Calculated properties

Formula  Symmetry  System  Theory  Remark  Electronic density of states near the Fermi level (within about 0.4 eV) [states/eV per atom]
Ta4V2C3  P3m1  neutral Ta vacancy (site 2 of 4), 36-atom cell  HSE06  -  0.307
Al3MoNb2N6  P3m1, No. 156  neutral missing nitrogen atom (next to 1 Mo and 3 Nb), 48 atoms per supercell  HSE06  doubtful: the cells may differ in a second way, such as a distortion that only some of them made, so their differences needn't come from the stated change  0.216